According to optB88-vdW//r2SCAN+rVV10, the reaction OH* + AcOH → OAc* + H2O (AcOH = acetic acid) on amorphous SiO<sub>2</sub> surface bearing 4.1 OH groups per nm² (1.45 nm² periodic slab model) (remark: r2SCAN+rVV10 missed its lab check on barriers; one patch of a glass that a learned potential made; the slab has a lower form) has an activation barrier (from the adsorbed state) of 1.15 eV and a transition-state energy (relative to the separated reactants) of -0.04 eV.
At the optB88-vdW//r2SCAN+rVV10 level, the reaction MoO2Br2 → MoO2Br* + Br* (opening one of the surface's Si-Si bonds) on Si(100)-(2×1), with one H on each dimer atom (1.18 nm² cell) (remark: r2SCAN+rVV10 missed its lab check on barriers; a lower path may exist) shows an activation barrier (from the adsorbed state) of 1.72 eV and a transition-state energy (relative to the separated reactants) of 1.16 eV.
At the rev-vdW-DF2//r2SCAN+rVV10 level, the etch step (*Ge)(*GeH)(*Si)SiH + HF(g) → (*Ge)(*GeH)SiHF + *SiH (HF breaking the Si-Si back bond) on (2×1)-reconstructed Si<sub>0.5</sub>Ge<sub>0.5</sub>(100) surface with each dimer atom terminated by one hydrogen atom (Si site, nearest neighbors before the step: H 1.49 Å, Si 2.36 Å, Ge 2.40 Å, Ge 2.45 Å, bond broken: 2.36 Å, cell area: 1.22 nm²) (remark: r2SCAN+rVV10 missed its lab check on barriers; one random arrangement of the alloy) shows an activation barrier (from the adsorbed state) of 1.50 eV, a transition-state energy (relative to the separated reactants) of 1.29 eV, a reverse barrier of 1.82 eV and an overall barrier (largest rise from any state to a later one) of 1.50 eV.
According to ωB97M-V//r2SCAN+rVV10, the reaction N-H* + GeH4 → N-GeH3* + H2 on amorphous Si<sub>3</sub>N<sub>4</sub> surface with 4.3 NH<sub>2</sub> nm⁻² and 4.3 NH nm⁻² (1.16 nm² periodic slab model) (remark: r2SCAN+rVV10 missed its lab check on barriers; its edge-sharing tetrahedra may be unusually reactive; one patch of a glass that a learned potential made; the slab has a lower form) has an activation barrier (from the adsorbed state) of 2.09 eV and a transition-state energy (relative to the separated reactants) of 1.70 eV.
At the rev-vdW-DF2//r2SCAN+rVV10 level, the etch step PF3(g) → F (on 1 Ge) + PF2 (on 1 Ge) (PF3 breaking its P-F bond) on bare Ge(100), with buckled dimers (p(2×2)) (1.28 nm² cell) (remark: not checked against measurements; a higher saddle may lie on the way) shows an activation barrier (from the adsorbed state) of 0.42 eV, a transition-state energy (relative to the separated reactants) of -0.10 eV and a reverse barrier of 0.30 eV.
At the RPBE//r2SCAN+rVV10 level, the ligand transfer F* + HCl → Cl* + HF, which hands Cl to a top Al atom (originally bonded to 3 O and 3 F) on fluorinated α-Al<sub>2</sub>O<sub>3</sub> (0001) surface with an F coverage of 15.3 nm⁻² (in-plane supercell area: 1.37 nm2) (remark: r2SCAN+rVV10 missed its lab check on barriers; a lower path may exist) shows an activation barrier (from the adsorbed state) of 3.71 eV, a transition-state energy (relative to the separated reactants) of 3.76 eV, a reverse barrier (from the adsorbed products) of 2.41 eV and an overall barrier (largest rise from any state to a later one, desorption included) of 3.76 eV.
At the ωB97M-V//r2SCAN+rVV10 level, the reaction RuCp2 → Ru(C5H5)* + C5H5* (RuCp2 = bis(cyclopentadienyl)ruthenium) on amorphous Ta<sub>2</sub>O<sub>5</sub> surface bearing 4.7 OH groups per nm² (1.27 nm² periodic slab model) (remark: r2SCAN+rVV10 missed its lab check on barriers; one patch of a glass that a learned potential made; the saddle may be that of another motion; the slab has a lower form) shows an activation barrier (from the adsorbed state) of 2.74 eV and a transition-state energy (relative to the separated reactants) of 1.54 eV.
According to rev-vdW-DF2//r2SCAN+rVV10, the reaction O-H* + O-HfBr3* → (O)2HfBr2* + HBr (later ligand exchange; following O-H* + HfBr4 → O-HfBr3* + HBr; the grafted Hf is bonded to two O and one OH of the surface) on monoclinic HfO<sub>2</sub>(-111) ALD starting surface with 2.3 terminal hydroxyls and 2.3 bridging hydroxyls (OH) per nm² (1.31 nm² simulation cell) (remark: r2SCAN+rVV10 missed its lab check on barriers; a lower path may exist; other bonds change too; the saddle may be that of another motion) has an activation barrier of 1.79 eV, a reverse barrier (from the adsorbed products) of 0.10 eV and an overall barrier (largest rise from any state to a later one, desorption included) of 2.21 eV.